Computed values

diamond cubic Si (Fd-3m, #227), tellurium–fluorine complex (Te_Si–F_i), charge-state-specific ground-state geometry by DFT (r2SCAN) (remark: one charge would lose its carrier to a band) -> trap level Et − Ev (1+/0) 0.81 eV, pressure coefficient of the (+1/0) transition level relative to the valence band maximum -12 meV/GPa, pressure coefficient of EC − ε(+1/0) -6 meV/GPa
monoclinic HfO2, boron at an interstitial site, spin magnetic moments of 1 and 0 μB in charge states +2 and +1, respectively, metastable in charge state +1 by DFT (r2SCAN) (remark: one charge is never the lowest (negative U); this method missed its lab check) -> trap level Et − Ev (2+/1+) 2.93 eV, trap depth Ec − Et (2+/1+) 1.65 eV
zinc-blende InSb (F-43m), B on Sb's site by r2SCAN+rVV10 with HSE06 band edges + a hydrogenic model with r2SCAN's band mass (remark: an unsure finite-size correction; spin-orbit coupling matters here, and is left out; this method missed its lab check) -> trap level Et − Ev (0/1-) 0.02 eV, trap depth Ec − Et (0/1-) 0.34 eV, trap level Et − Ev (1-/2-) 0.07 eV, trap depth Ec − Et (1-/2-) 0.29 eV
Al on Se's site in free-standing monolayer 2H-WSe2 by rev-vdW-DF2 (remark: such values missed their lab check) -> trap level Et − Ev (1-/2-) 2.25 eV, trap depth Ec − Et (1-/2-) -0.65 eV, ε(-1/-2) vs. vacuum -3.06 eV
wurtzite GaN, calcium incorporated on the gallium sublattice, overall spin moment 1 μB when the defect charge is 0, 0 μB when it is -1 by DD-r2SCAN -> trap level Et − Ev (0/1-) 0.77 eV, trap depth Ec − Et (0/1-) 2.92 eV [lab value: GaN (P63mc): defect level above the valence band 169 meV (for Ca, acceptor, ion-implanted, approximate), defect level above the valence band 169 meV (for Ca, acceptor)]
free-standing 1T-SnS2 monolayer with Al at the S site by hybrid DFT (HSE06) (remark: the same atoms are lower as another defect; such values missed their lab check) -> trap level Et − Ev (0/1-) 2.31 eV, trap depth Ec − Et (0/1-) 0.21 eV, ε(0/-1) vs. vacuum -5.13 eV, trap level Et − Ev (1-/2-) 3.00 eV, trap depth Ec − Et (1-/2-) -0.47 eV, ε(-1/-2) vs. vacuum -4.44 eV
zinc blende Ge0.5Si0.5, gadolinium incorporated on the silicon sublattice by hybrid DFT (HSE06) (remark: not converged with the cell's size; a charge may not be stable; not checked against measurements; 4f levels left out) -> trap level Et − Ev (1+/0) 0.34 eV, trap depth Ec − Et (1+/0) 0.75 eV, trap level Et − Ev (0/1-) 0.42 eV, trap depth Ec − Et (0/1-) 0.68 eV
4H-SiC, silver at an interstitial site, overall spin moment 0 μB when the defect charge is +1, 1 μB when it is 0 by HISS (remark: one charge is never the lowest (negative U); this method missed its lab check) -> trap level Et − Ev (1+/0) 2.83 eV, trap depth Ec − Et (1+/0) 0.85 eV
Fe_i (intralayer) in free-standing monolayer 2H-MoTe2 by hybrid DFT (HSE06) (remark: such values missed their lab check) -> trap level Et − Ev (2+/1+) -0.39 eV, trap depth Ec − Et (2+/1+) 1.95 eV, ε(+2/+1) vs. vacuum -5.60 eV, trap level Et − Ev (1+/0) 0.50 eV, trap depth Ec − Et (1+/0) 1.07 eV, ε(+1/0) vs. vacuum -4.72 eV
isolated Se adatom on an unsupported InSe monolayer by hybrid DFT (HSE06) (remark: the same atoms are lower as another defect; such values missed their lab check) -> trap level Et − Ev (1+/0) 0.12 eV, trap depth Ec − Et (1+/0) 2.15 eV, ε(+1/0) vs. vacuum -6.32 eV
wurtzite AlN (P63mc), Si on N's site, net spin 2 μB at charge +1 and 1 μB at charge 0 by HISS (remark: this method missed its lab check) -> trap level Et − Ev (1+/0) 2.72 eV, trap depth Ec − Et (1+/0) 3.90 eV [lab value: AlN (P63mc): defect level below the conduction band 250 meV (for Si, donor), defect level below the conduction band 0.32 eV (for Si, donor, activation energy, Hall effect)]
hafnon (HfSiO4), germanium incorporated on the hafnium sublattice, charge-state-specific ground-state geometry by hybrid DFT (HSE06) (remark: not checked against measurements) -> trap level Et − Ev (1+/0) 0.52 eV, pressure coefficient of the (+1/0) transition level relative to the valence band maximum -8 meV/GPa, pressure coefficient of EC − ε(+1/0) 32 meV/GPa
monoclinic ordered Sc0.125Al0.875N (Cm, #8), molybdenum at an interstitial site, alloy with ordered site occupancies by G₀W₀@r2SCAN + r2SCAN relaxation energies (remark: a lower state may be missing; less sure for a partly filled d or f shell; an unsure finite-size correction; a charge may not be stable; the host's gap may be too narrow; not converged with the cell's size; not checked against measurements) -> trap level Et − Ev (5+/4+) 0.93 eV
sphalerite ZnSe, indium incorporated on the zinc sublattice by r2SCAN with HSE06 band edges + a hydrogenic model with r2SCAN's band mass (remark: the host's gap may be too narrow; this method missed its lab check) -> trap level Et − Ev (1+/0) 2.40 eV, trap depth Ec − Et (1+/0) 0.02 eV [lab value: ZnSe (F-43m): defect level below the conduction band 28.2 meV (for In, donor, Zn site), defect level below the conduction band 28.9 meV (for In, donor, Zn site)]
isolated Ni adatom on an unsupported 1T-PtSe2 monolayer by rev-vdW-DF2 (remark: such values missed their lab check) -> trap level Et − Ev (0/1-) 1.49 eV, trap depth Ec − Et (0/1-) -0.18 eV, ε(0/-1) vs. vacuum -4.38 eV
sinoite (Si2ON2), molybdenum at an interstitial site by r2SCAN with HSE06 band edges (remark: a lower state may be missing; less sure for a partly filled d or f shell; the host's gap may be too narrow) -> trap level Et − Ev (1+/0) 4.00 eV, trap depth Ec − Et (1+/0) 2.62 eV, trap level Et − Ev (0/1-) 4.25 eV, trap depth Ec − Et (0/1-) 2.37 eV
β-Ga2O3 (C2/m, #12), strontium incorporated on the gallium sublattice, 4i site, CN = 6 (O), mean d = 2.00 Å by hybrid DFT (HSE06) (remark: a lower state may be missing; the carriers may be the host's own; a charge may not be stable; the host's gap may be too narrow; not checked against measurements) -> trap level Et − Ev (1+/0) 0.22 eV, trap depth Ec − Et (1+/0) 4.01 eV
α-quartz SiO2 (P3_221, #154), boron–boron complex (B_Si–B_Si), charge-state-specific ground-state geometry by hybrid DFT (HSE06) (remark: the pair may not be bound; not checked against measurements) -> trap level Et − Ev (1-/2-) 3.93 eV, pressure coefficient of the (-1/-2) transition level relative to the valence band maximum -16 meV/GPa, pressure coefficient of EC − ε(-1/-2) 121 meV/GPa
alpha-Al2O3, oxygen self-interstitial, overall spin moment 0 μB when the defect charge is 0, 1 μB when it is -1 by hybrid DFT (HSE06) (remark: one charge is never the lowest (negative U)) -> trap level Et − Ev (0/1-) 4.68 eV, trap depth Ec − Et (0/1-) 3.44 eV
molybdenum vacancy in free-standing single-layer 2H-MoS2 by r2SCAN+rVV10 + spin-orbit coupling (remark: such values missed their lab check) -> trap level Et − Ev (1+/0) -0.08 eV, trap depth Ec − Et (1+/0) 1.81 eV, ε(+1/0) vs. vacuum -6.21 eV, trap level Et − Ev (0/1-) 0.95 eV, trap depth Ec − Et (0/1-) 0.78 eV, ε(0/-1) vs. vacuum -5.17 eV
zinc-blende CdS (F-43m), interstitial As by r2SCAN with HSE06 band edges (remark: a lower state may be missing; the guest may have taken a host atom's site) -> trap level Et − Ev (0/1-) 1.90 eV, trap depth Ec − Et (0/1-) 0.21 eV
an extra Ga atom in phosphosilicate glass with one P to eight Si, mean over cells' lowest sites by r2SCAN+rVV10 on r2SCAN geometries (remark: not checked against measurements; the glass is a bond-switching model) -> trap level Et − Ev (3+/1+) 0.67 eV, trap level Et − Ev (1+/0) 4.52 eV
a vacancy of Te beside a vacancy of Te across the layer in free-standing monolayer 2H-WTe2 by dielectric-dependent range-separated hybrid r2SCAN (remark: such values missed their lab check) -> trap level Et − Ev (0/1-) 1.53 eV, trap depth Ec − Et (0/1-) 0.37 eV, ε(0/-1) vs. vacuum -3.67 eV
zinc blende InP, vacancy–hydrogen complex (Vac_P–H_i), charge-state-specific ground-state geometry by DD-r2SCAN -> trap level Et − Ev (2+/0) 0.70 eV, pressure coefficient of the (+2/0) transition level relative to the valence band maximum -85 meV/GPa, pressure coefficient of EC − ε(+2/0) 172 meV/GPa